[rVV10] Mg-W-Pt compound MgWPt2 (P4/mmm, tetragonal), neutral Pt_Mg defect, relative to the pure elements, supercell of 32 atoms (remark: doubtful: it includes the strain energy of another functional's geometry): formation energy = 0.13 eV
[r²SCAN+rVV10] Zr3RhNiAuZn3 (P3), neutral Au-on-Zr antisite, 27-atom cell, from the pure elements (remark: doubtful: it includes the strain energy of another functional's geometry): formation energy = 1.72 eV
[r2SCAN] InAl3B2P6 (P1, triclinic), neutral B_P defect (site 6 of 6), relative to the pure elements, supercell of 24 atoms: formation energy = 2.24 eV
[optB88-vdW] Ta2Mo3S10 (tantalum molybdenum sulfide), neutral Va_S defect (site 1 of 5) in a sheet, relative to the pure elements, supercell of 30 atoms (remark: doubtful: it includes the strain energy of another functional's geometry): formation energy = 3.02 eV
[rev-vdW-DF2] SnGe2Si13 (Cm, monoclinic), neutral Si_Ge defect (next to 1 Ge, 2 Si and 1 Sn), relative to the pure elements, supercell of 32 atoms (remark: doubtful: it includes the strain energy of another functional's geometry): formation energy = -0.05 eV
[r²SCAN+rVV10] Ru3CoNiAl5 (P4mm), neutral N interstitial, 40-atom cell, from the pure elements: formation energy = 0.89 eV
[PBEsol] Ta-Cu-Al compound Ta2CuAl5 (P4/mmm, tetragonal), neutral Va_Al defect (next to 8 Al and 4 Ta), relative to the pure elements, supercell of 32 atoms: formation energy = 3.06 eV
[rVV10] TiBr2I (Ama2), neutral Ti vacancy, 32-atom cell, from the pure elements: formation energy = 1.95 eV
[r2SCAN] HfNi6Sb (hafnium nickel antimonide) (P4/mmm, tetragonal), neutral Va_Ni defect (next to 8 Ni and 4 Sb), relative to the pure elements, supercell of 32 atoms: formation energy = 0.65 eV
[r²SCAN+rVV10] Ca-Au-Ag-Al compound Ca2Au4AgAl3 (P-4m2, tetragonal), neutral O_i defect, relative to the pure elements, supercell of 30 atoms: formation energy = -3.67 eV
[r²SCAN+SOC] Sr2MgPd4Si3 (strontium magnesium palladium silicide) (P-4m2, tetragonal), neutral Mg_Si defect (5-fold site), relative to the pure elements, supercell of 40 atoms (remark: doubtful: it includes the strain energy of another functional's geometry): formation energy = 0.53 eV
[PBEsol] PbCdSn2Se4 (lead cadmium tin selenide) (Pmmm, orthorhombic), neutral Cd_Sn defect, relative to the pure elements, supercell of 32 atoms: formation energy = -0.03 eV
[PBEsol] Sr2PbGe2 (strontium lead germanide) (Cmmm, orthorhombic), neutral O_i defect, relative to the pure elements, supercell of 30 atoms: formation energy = -3.01 eV
[optB88-vdW] Sr-Cu-Al compound SrCu2Al3 (Cmcm, orthorhombic), neutral Va_Al defect (7-fold site), relative to the pure elements, supercell of 24 atoms (remark: doubtful: it includes the strain energy of another functional's geometry): formation energy = 1.54 eV
[MACE-MPA-0 (machine-learned potential)] MgPd3O6 (magnesium palladium oxide) (Cmmm, orthorhombic), neutral Va_O defect (3-fold site), relative to the pure elements, supercell of 40 atoms: formation energy = 1.85 eV
[r²SCAN+SOC] Mg-Pd-In compound MgPd14In (P4/mmm, tetragonal), neutral Va_Pd defect (site 3 of 5), relative to the pure elements, supercell of 32 atoms (remark: doubtful: it includes the strain energy of another functional's geometry): formation energy = 1.45 eV
[optB88-vdW] cubic CsCdCl3, neutral Va_Cd defect, relative to the pure elements, supercell of 40 atoms: formation energy = 4.77 eV
[r2SCAN] KCu2BiCl6 (P-1), neutral Cl vacancy, 30-atom cell, from the pure elements: formation energy = 2.79 eV
[PET-OMat-S (machine-learned potential)] Cr-Au-Ag compound CrAu12Ag3 (P4/mmm, tetragonal), neutral Va_Ag defect (site 2 of 2), relative to the pure elements, supercell of 32 atoms: formation energy = 0.55 eV
[r2SCAN] MgZn3S3Te (Pm), neutral Zn vacancy (site 2 of 3), 32-atom cell, from the pure elements: formation energy = 3.38 eV
[HSE06] Cd6SSeTe4 (P3m1, trigonal), neutral Va_Te defect (site 1 of 4), relative to the pure elements, supercell of 36 atoms (remark: doubtful: it includes the strain energy of another functional's geometry): formation energy = 2.79 eV
[MACE-MPA-0 (machine-learned potential)] K4Hf5O12 (P-3m1), neutral O vacancy (3-fold site), 42-atom cell, from the pure elements: formation energy = 6.02 eV
[PBEsol] ZnSnO3 (zinc tin oxide) (R32, rhombohedral), neutral F_i defect, relative to the pure elements, supercell of 40 atoms: formation energy = 0.84 eV
[HSE06] Nb5B2As (Fmmm), neutral As vacancy, 32-atom cell, from the pure elements (remark: doubtful: it includes the strain energy of another functional's geometry): formation energy = 5.96 eV